DFT results

Sc2CuGa2 (space group P4/mbm, no. 127), neutral Cu vacancy, 30-atom cell | r2SCAN+SOC | average DOS within approximately ±0.4 eV of the Fermi level: 0.594 states/eV per atom
CrPtPd6 (space group P4/mmm, no. 123), neutral Pd vacancy (site 2 of 2), 32-atom cell | DFT-r2SCAN | average DOS within approximately ±0.4 eV of the Fermi level: 1.203 states/eV per atom | near-E_F spin polarization: 38.68 % | maximum atom-resolved spin moment: 3.484 μ_B